KLaSSe in R3m, (11-20) face, 8.6 Å film
functional: GGA-PBEsol
ionization potential: 4.46 eV

Sc<sub>2</sub>Ag<sub>2</sub>SnS<sub>6</sub> in C2/m, (010) face, 5.6 Å film
functional: r2SCAN+rVV10
ionization potential: 4.99 eV

CsRbCaCl<sub>4</sub> in I4mm, (100) face, 5.3 Å film
functional: GGA-PBEsol
ionization potential: 6.42 eV

Mg<sub>2</sub>Cd<sub>3</sub>S<sub>3</sub>Te<sub>2</sub> in R3m, (11-20) face, 6.4 Å film
functional: WC
ionization potential: 5.42 eV

InNbO4 in P2/c, (010) surface, 11.6 Å film
functional: GGA-PBEsol
ionization potential: 7.03 eV

Sr<sub>2</sub>GeNAs in P2<sub>1</sub>/m, (010) face, 3.9 Å film
functional: GGA-PBEsol
ionization potential: 3.61 eV

Hg2Zn2SeTe3 in P3m1, (11-20) surface, 10.9 Å film
functional: GGA-PBEsol
ionization potential: 5.14 eV

SrV2O6 in C2/m, (110) surface, 13.4 Å film
functional: WC
ionization potential: 6.59 eV

ScInS<sub>3</sub>, neutral Sc vacancy (V<sub>Sc</sub>) in a sheet, 20-atom cell
functional: GGA-PBEsol
remark: doubtful: the cell, or its vacuum, may be too small for this result
ionization potential: 6.24 eV

Hg3Zn2Te5 in C2, (100) surface, 20.0 Å film
functional: vdW-DF3-opt2
ionization potential: 5.34 eV

GaAlS2Se in Cm, (010) surface, 11.2 Å film
functional: HISS
ionization potential: 7.07 eV

Mg<sub>2</sub>HfO<sub>4</sub> in C2/m, (100) face, 15.8 Å film
functional: DFT-LDA
ionization potential: 6.60 eV

Ga<sub>4</sub>NPAs<sub>2</sub> in I-42m, (100) face, 13.3 Å film
functional: r2SCAN meta-GGA
ionization potential: 4.75 eV

BaAg2SiSe2Te2 in Fmm2, (110) surface, 10.9 Å film
functional: GGA-PBEsol
ionization potential: 4.87 eV

Pb5S2I6 in C2/m, sheet, 3 layers
functional: vdW-DF-cx
ionization potential: 5.83 eV

PbSn<sub>2</sub>Te<sub>3</sub> in Immm, (100) face, 4.5 Å film
functional: N12
ionization potential: 4.23 eV